According to r2SCAN-D4//ωB97X-D3(BJ), the gas-phase reaction Si(CH3)3(NHSi(CH3)3) + Si(OH)(CH3)(OSiH3)2 → Si(CH3)(OSiH3)2(OSi(CH3)3) + Si(CH3)3(NH2) (second reactant: a molecular model of a silanol beside a methyl; surface modeled: a low-k organosilicate) (remark: not checked against measurements) has a reaction enthalpy at 298 K of -62.7 kJ/mol.

At the GGA-PBEsol level, Al-doped m-Hf₀.₅Zr₀.₅O₂ (space group P21/c), 6.25 cat.% Al, with 1.56% compensating and 1.56% uncompensated vacancies on the O sites (fully relaxed, single Hf₁₅Zr₁₅Al₂O₆₂ SQS) (remark: not checked against measurements) shows a mean static permittivity (at fixed strain) of 19.2, a mean optical permittivity of 5.31, a lowest principal static permittivity (at fixed strain) of 15.9, a middle principal static permittivity (at fixed strain) of 19.9 and a highest principal static permittivity (at fixed strain) of 21.7.

According to ωB97M(2) with measured sublimation enthalpies and rev-vdW-DF2's formation energy of the solid, the reaction 6 Al(N(CH3)2)3(g) + 1/2 [ScI3]2(g) → Al3Sc(s) + 3 AlI(g) + 18 CH3NCH2(g) + 9 H2(g) (remark: the same calculation in ωB97M-V missed its lab check) has a reaction enthalpy at 298 K of 29.75 eV.

At the r2SCAN+rVV10 level, adsorbed SF₆ on CH₃-terminated amorphous SiO₂, with 4.1 CH₃ per nm² bonded to surface Si (molecular adsorption, coverage 0.69 nm⁻²) (remark: one small patch, and a learned potential made the glass) shows a deformation energy of the surface of 0.05 eV, a deformation energy of the adsorbate of 0.00 eV, an interaction energy of the deformed adsorbate and surface of -0.44 eV and a nonlocal dispersion term of the adsorption energy of -0.33 eV.

According to r2SCAN+rVV10, the reaction Si-CH3 + NH3 → Si-NH2 + CH4 of one molecule with one Si-CH3 bond in hydrogenated amorphous silicon carbonitride (a-SiCN:H, 39 at.% H, Si₃₆N₂₂C₂₈H₅₄ cell) (at one 1.85 Å bond picked for a low product, with the attacked Si bonded to 2 N and 2 C, and the leaving C to 3 H and 1 Si at angles of 108°, 110° and 114° to the bond, with the molecule beside it, before it reacts) (remark: the glass is a bond-switching model) has a Bader charge of the attacked Si of 2.96 e, a Bader charge of the leaving C of -0.72 e, a Bader charge of the molecule's N of -1.19 e and a Bader charge of the transferred H of 0.40 e.

At the B2GP-PLYP-D3(BJ)//ωB97X-D3(BJ) level, gaseous GeClBr3 (name: tribromochlorogermane) shows a vertical ionization energy of 10.86 eV.

According to RPBE//rev-vdW-DF2, CHCHCHCHCH_ads → CHCHCCHCH_ads + H_ads on silicon-terminated NiSi₂(111) (remark: not checked against measurements) has a reaction energy (each species adsorbed separately) of -0.05 eV.

At the optB88-vdW//r2SCAN+rVV10 level, pyrrole adsorbed on pristine W(110) (lateral cell area: 1.13 nm²) (remark: not checked against measurements) shows a molecular adsorption energy (negative if bound) of -2.19 eV.

At the rev-vdW-DF2 level, atomic Cl adlayer on Al/Co-terminated CoAl(110) (simulation cell of 0.91 nm² in the surface plane) (remark: not checked against measurements) shows a mean formation energy per adsorbate (9.9 per nm², against Cl2(g)) of -1.92 eV.

According to RPBE//rev-vdW-DF2, Me-amd adsorbed on Ru(0001) precovered with 9.8 O per nm² (1.02 nm² cell, Me-amd: N,N'-dimethylacetamidinate) (remark: the same calculation in rev-vdW-DF2 missed its lab check on clean surfaces) has a formation energy (against CH4(g), NH3(g) and H2(g)) of 5.66 eV and a change in adsorption energy from the clean surface (positive if weaker) of 0.76 eV.

According to r2SCAN+rVV10, the reaction HCOOH → CHO2* + H* (by C-H scission, on the surface's metal atoms) on clean TiN(100) surface (lateral cell area: 1.16 nm²) (remark: this method missed its lab check on barriers) has an activation barrier (from the adsorbed state) of 1.07 eV and a transition-state energy (relative to the separated reactants) of -0.10 eV.

According to r2SCAN-D4//ωB97X-D3(BJ), gaseous CdH2 (name: cadmium dihydride) (remark: not checked against measurements) has a vertical ionization energy of 10.25 eV and an adiabatic ionization energy of 9.98 eV.

At the HSE level, polar o-HfO₂ co-doped on the cation sublattice with Ca (3.12%) and Nb (6.25%) (0 GPa, Hf₂₉Nb₂CaO₆₄ quasirandom supercell, single configuration, single domain, 1-axis on the long axis, 3-axis on the polarization vector as defined from cubic fluorite) (remark: not checked against measurements) shows an elastic constant C44 of 95 GPa, an elastic constant C55 of 87 GPa and an elastic constant C66 of 130 GPa.

At the PBE0-D3(BJ)//ωB97X-D3(BJ) level, the gas-phase dissociation AlMe2(NH2) → AlMe2 + NH2 (remark: not checked against measurements) shows a bond dissociation energy at 0 K of 4.48 eV.

At the RPBE ΔSCF on r2SCAN+rVV10 geometries level, a C atom (bonded to H and 2 C; one of 3 alike) of intact adsorbed pyridine on Ir(111), with a quarter layer of O in fcc hollows (2×2) (coverage 0.98 per nm²) (remark: not checked against measurements; at best metastable, as a reacted form is lower) shows a core-level C 1s binding-energy shift (relative to C bonded to H and 2 C in gaseous pyridine, 1.39 and 1.39 Å from its heavy neighbours, after adding the adsorbate-free surface's work function) of -0.52 eV.

According to HSE, interstitial H near the a-SiO₂/a-InGaZnO₄ interface (model 2) (5.1 Å inside a-InGaZnO₄ from interface 2, coordinated by 1 O (q = +1) or 1 Ga (q = -1)) (remark: one site in one model) has a net spin moment (charge state +1) of 0.00 μB, a length of the H atom's shortest bond, to O (charge state +1) of 1.001 Å and an intrinsic atomic orbital (IAO) charge of the H atom (charge state +1) of 0.37 e.